DFT results

Li6Ti2O7 (space group P-1) | r²SCAN | electron effective mass m*: 3.00 mₑ
CsHg2InCl4 (space group P1) | r2SCAN+rVV10 | minimum indium–chlorine bond distance d_min: 2.37 Å | nearest-neighbour Hg–Hg distance: 3.35 Å | minimum cesium–chlorine bond distance d_min: 3.54 Å